Simulation summary

InSb2S4I (C2/m)
functional: r2SCAN+rVV10
electron effective mass m*: 0.43 m_0

LiMnAs (P4/nmm)
functional: r2SCAN+rVV10
electron effective mass m*: 0.73 m_0

GeTe3I2 (P-3m1)
functional: r2SCAN meta-GGA
electron effective mass m*: 0.25 m_0

AlGeTe (R-3m)
functional: r2SCAN+rVV10
electron effective mass m*: 0.11 m_0